First-principles data

formula, symmetry, functional, remark, absorption threshold for vertical transitions at α = 1 μm⁻¹ [eV], calculated energy difference ΔE (absorption onset minus band gap) [eV], absorption threshold for vertical transitions at α = 10 μm⁻¹ [eV], direct absorption coefficient at 589 nm [per μm], ideal solar cell efficiency for a 0.5 μm thick absorber with direct absorption only [%]
DyTmO2(CN2), P3m1, r2SCAN shifted to the HSE06 gap, 4f levels left out, 6.05, 0.82, 6.38, 0.00, 0.0
rubidium thallium tungsten oxide RbTlW2O8, P-3m1, r2SCAN shifted to the HSE06 gap, -, 5.07, 0.23, 5.64, 0.00, 0.0